Simulation summary

When an In atom (bonded to 6 O; 3.28 Å from the defect) at an O vacancy (charge +2; the missing O was bonded to 2 In and 1 Ga; nearest metals In at 2.2 Å, In at 2.5 Å, Ga at 3.0 Å, Ga at 3.1 Å and In at 3.3 Å) in amorphous oxide with a metal composition of In:Ga:Zn = 3:1:2 is calculated with HSE06 on r²SCAN geometries (remark: such values missed their lab check, which had only other elements; a learned potential made the glass; includes a lasting rearrangement of the glass), the QCC C_Q for In-115 is 265 MHz. We ran r²SCAN ΔSCF on the Na–H complex (Na_Zn–Hᵢ) in zinc oxide (charge 0, atom: O with 1 H at 0.98 Å, 3 Zn at 2.10 to 2.11 Å and 1 Na at 2.27 Å, 1.0 Å from the defect) (remark: such values missed their lab check) and found that its ΔBE(O 1s) vs. defect-free bulk is 1.90 eV, its initial-state O 1s binding-energy shift with respect to the pristine crystal is 1.19 eV and its ΔEB(O 1s) due to final-state effects (vs. the pristine host) is 0.71 eV. When S at the asymmetric 35.4° grain boundary (1 -4 1)/(-11 -4 5) (Σ27) in L12 Al3Sc (lowest-lying configuration found, 1.88 solute atoms nm⁻²) is calculated with PBEsol + Landauer transport (remark: the same calculation in r2SCAN missed its lab check on pure metals' clean boundaries; the solute changed the boundary's structure; a lower structure may exist), the ΔRA relative to the clean boundary is 0.21 fΩ m², the area-specific resistance is 1.95 fΩ m², the mean electron reflection probability for incidence from the (1 4̄ 1) grain is 53.3 %, the mean electron reflection probability for incidence from the (1̄1 4̄ 5) grain is 52.3 % and the Landauer G/A is 0.2706 ×10¹⁵ S/m². We ran harmonic transition-state theory on RPBE//rev-vdW-DF2 on the reaction Al(C2H5)2(Cp)* → Al(C2H5)2* + (Cp)* on Al-terminated Al3Ti(110) (remark: the barrier may be far too high, as the path may not begin at the reactant's lowest pose; DFT didn't follow the whole path) and found that its log10 kb (s⁻¹ per site, unit coverages) at 300 °C is 3.8 and its log10 of the fraction of gas-phase collisions with the surface that lead to reaction at 300 °C is -10.8. We ran ωB97M(2)//PBE0-D3(BJ) on the gas-phase reaction Hf2Br8 → 2 HfBr4 (remark: not checked against measurements) and found that its 298 K dissociation enthalpy is 32.7 kJ/mol. When a substitutional Rh impurity (RhC) in diamond (carbon) is calculated with HSE06, the ZPL energy for hole capture by the 0 charge state is 2.93 eV, the reorganisation energy λ for hole capture by a centre of charge 0 is 0.33 eV, the ⟨ħω⟩ (h⁺ capture, initial q = 0) is 92 meV, the S (Huang–Rhys, lower bound) for h⁺ capture at q = 0 is 3.6, the classical hole capture barrier (q = 0) is 5.17 eV and the free-to-bound emission peak (radiative hole capture, initial q = 0) is 2.60 eV. We ran r²SCAN on an O atom (neighbours Ga at 1.86 Å (which has 4 O), Zn at 1.99 Å (3 O), Zn at 2.00 Å (4 O), Zn at 2.03 Å (3 O); 2.91 Å from the defect) at an O vacancy (charge +1; the missing O was bonded to 4 Zn; nearest metals Zn at 1.8 Å, Zn at 2.2 Å, Zn at 2.2 Å, Zn at 2.5 Å and Zn at 3.3 Å) in amorphous gallium-zinc oxide (1:2 Ga:Zn) (remark: a learned potential made the glass; it may ionize in a larger cell; this form is never the stable one in HSE06) and found that its integrated s spin density within the atom's PAW sphere is 0.014 electrons and its α minus β p-electron population in the atom's PAW sphere is 0.035 electrons. We ran r²SCAN-D4/SMD//B3LYP-D4 with 12 explicit outer waters on aqueous complex formation ([Pb(H₂O)₆]^2+ + C₂H₇NO = [Pb(C₂H₇NO)(H₂O)₃]^2+ + 3 H₂O) (ligand, in any protonation state: ethanolamine) (remark: the same calculation in ωB97M-V/SMD missed its lab check; the method's mean absolute error on like measurements is 1.9 log units; a structure keeps a stray imaginary mode) and found that its binding constant expressed as log10 K at 25 °C is 2.4. We ran DD-PBE0 on the O-site N dopant in amorphous InGaZnO (In/Ga/Zn = 1/2/1) (Fermi level at Ec, reference states 1/2 N₂ and 1/2 O₂, first shell of the O site before defect formation: Zn 1.99 Å, In 2.16 Å, Ga 2.18 Å, In 2.23 Å) (remark: a learned potential made the glass; not checked against measurements, and a related check on crystals missed; one site in one model) and found that its formation energy in charge state +1 is 7.11 eV and its formation energy in charge state -1 is 3.52 eV. We ran harmonic transition-state theory on optB88-vdW//rev-vdW-DF2 on the reaction cyclo[C(C(C)(CH2))CHCHC(CO)CHCH]* → cyclo[C(C(C)(CH2))CHCHCCHCH]* + CO* on Ru(10-11) (remark: the same calculation in rev-vdW-DF2 missed its lab check on barriers) and found that its 200 °C forward rate constant, log10(k/s⁻¹) is 4.4, its 300 °C forward rate constant, log10(k/s⁻¹) is 6.2, its 400 °C forward rate constant, log10(k/s⁻¹) is 7.5 and its log10 kb (s⁻¹ per site, unit coverages) at 300 °C is 5.1. When interstitial O at the coincidence interface of tetragonal MoSi2(110) with β-Si3N4(0001) (area per solute 0.53 nm², supercell with 3:1 surface cells, rotation angle 29.9°, in-plane strains in Si₃N₄ of 3.1% and 2.8%) is calculated with RPBE (remark: the same calculation in r2SCAN missed its lab check; an idealized interface, with no sites tried inside the Si3N4; the fracture surfaces are metastable), the ΔW_sep per solute atom (Rice-Wang), solute on the MoSi₂ fracture surface, negative for embrittlement is -0.82 eV. When the Si adatom on the mixed Pd/Si-terminated Pd₂Si(112̄1) surface (Fe₂P structure) (most stable of the surface-atom displacements tried in the original surface cell) is calculated with r²SCAN (remark: not checked against measurements; the vibrations may not be converged with the k-points; the crystal distorts easily, so it may depend on the cell; may be far off, as the crystal is nearly unstable; the path runs obliquely to this direction), the ν0 along [112̄] from the Vineyard formula is 9.8 THz.